Simulation summary

We ran TASK on r2SCAN geometries on Pmc21 MgZnO2 doped with 2.6×10^21 cm^-3 Nb on Zn sites (12.5% substitution) (ordered alloy, periodic neutral dopants, undoped r2SCAN lattice, site symmetry m, no SOC) (remark: not checked against measurements; the host is distorted throughout the cell; another form is close in energy, and other methods may prefer it) and found that its theoretical E − E_VBM of the second-lowest majority-spin impurity band in the gap, band average is 3.57 eV, its theoretical second-lowest majority-spin gap impurity band minimum relative to the VBM is 3.55 eV, its theoretical upper band edge of the second-lowest majority-spin defect band in the gap, relative to the valence band top is 3.58 eV, its occupation of the second-lowest majority-spin in-gap impurity band is 100 %, its percentage of the second-lowest majority-spin gap impurity band residing on the Nb atom is 80 % and its projection of the second-lowest majority-spin in-gap impurity band onto the atoms adjacent to Nb is 12 %.
When Pmc21 MgZnO2 doped with 1.3×10^21 cm^-3 W on Mg sites (6.25% substitution) (ordered alloy, periodic neutral dopants, undoped r2SCAN lattice, site symmetry m, no SOC) is calculated with LAK on r2SCAN geometries (remark: not checked against measurements; another form is close in energy, and other methods may prefer it), the theoretical E − E_VBM of the second-lowest majority-spin impurity band in the gap, band average is 2.57 eV, the theoretical second-lowest majority-spin gap impurity band minimum relative to the VBM is 2.56 eV, the theoretical upper band edge of the second-lowest majority-spin defect band in the gap, relative to the valence band top is 2.58 eV, the occupation of the second-lowest majority-spin in-gap impurity band is 100 %, the percentage of the second-lowest majority-spin gap impurity band residing on the W atom is 69 % and the projection of the second-lowest majority-spin in-gap impurity band onto the atoms adjacent to W is 22 %.